{"formula": "gahnite (ZnAl2O4)", "xc": "LDA", "calculated band gap [eV]": 4.22}